Computed values

| Compound | Space group | Case | Method | Remark | Result |
|---|---|---|---|---|---|
| HfPdCu | I4mm | - | r2SCAN meta-GGA | - | lattice parameter a 3.379 angstrom; c-axis lattice parameter 8.359 angstrom; density 12.13 g/cm^3; avg. NN distance r$_{NN}$ 2.763 angstrom |
| K$_2$MnCl$_4$Br$_2$ | I4/mmm, tetragonal | under uniaxial strain of -1.2% in the [001] direction | r2SCAN meta-GGA | doubtful | hole effective mass m$_h$* harmonically averaged over directions 1.163 m0 |